First-principles data

formula  space group  theory  result
C8H8N2Na2O14U  P-1, No. 2  r²SCAN+U  root-mean-square displacement of Na along one axis at 298 K 0.148 Å; root-mean-square displacement of U along one axis at 298 K 0.100 Å; root-mean-square displacement of C along one axis at 298 K 0.111 Å; root-mean-square displacement of O along one axis at 298 K 0.148 Å; root-mean-square displacement of N along one axis at 298 K 0.109 Å; root-mean-square displacement of H along one axis at 298 K 0.210 Å
BaZr3O4F6  Fm-3m, No. 225  DFT (r2SCAN)  root-mean-square displacement of Ba along one axis at 298 K 0.079 Å; root-mean-square displacement of Zr along one axis at 298 K 0.056 Å; root-mean-square displacement of O along one axis at 298 K 0.069 Å; root-mean-square displacement of F along one axis at 298 K 0.091 Å
Ba6Ca2RuIr3O18  Cm, No. 8  DFT (r2SCAN)  root-mean-square displacement of Ba along one axis at 298 K 0.103 Å; root-mean-square displacement of Ca along one axis at 298 K 0.074 Å; root-mean-square displacement of Ru along one axis at 298 K 0.070 Å; root-mean-square displacement of Ir along one axis at 298 K 0.068 Å; root-mean-square displacement of O along one axis at 298 K 0.108 Å
TiS  P63/mmc  DFT (r2SCAN)  root-mean-square displacement of Ti along one axis at 298 K 0.071 Å; root-mean-square displacement of S along one axis at 298 K 0.064 Å
Ca5As4  Cmce, No. 64  r²SCAN+rVV10  root-mean-square displacement of Ca along one axis at 298 K 0.101 Å; root-mean-square displacement of As along one axis at 298 K 0.096 Å
gadolinium niobate  C2/c, No. 15  DFT (r2SCAN)  root-mean-square displacement of Gd along one axis at 298 K 0.066 Å; root-mean-square displacement of Nb along one axis at 298 K 0.064 Å; root-mean-square displacement of O along one axis at 298 K 0.085 Å
CeFeGe3  I4mm, No. 107  DFT (r2SCAN)  root-mean-square displacement of Ce along one axis at 298 K 0.083 Å; root-mean-square displacement of Fe along one axis at 298 K 0.071 Å; root-mean-square displacement of Ge along one axis at 298 K 0.088 Å
Ba2GaSnAs  P21/m, No. 11  r²SCAN+rVV10  root-mean-square displacement of Ba along one axis at 298 K 0.121 Å; root-mean-square displacement of Ga along one axis at 298 K 0.119 Å; root-mean-square displacement of Sn along one axis at 298 K 0.118 Å; root-mean-square displacement of As along one axis at 298 K 0.116 Å